Computed values

Q: What does PBEsol give for Cs2LaBiS4 (space group P2/m) (on the lattice of Cs2LaBiSe4)?
A: The theoretical E_gap is 1.8 eV.

Task: estimate the LAK result for WMoVCrC2 (space group P4mm).
Answer: theoretical E_gap 0.0 eV

Task: estimate the WC result for monoclinic HgSnS (space group No. 11).
Answer: theoretical E_gap 0.0 eV

Task: estimate the HSE06@PBE result for rhombohedral NaTaN₂ (space group No. 166) (2.5 GPa).
Answer: theoretical E_gap 2.3 eV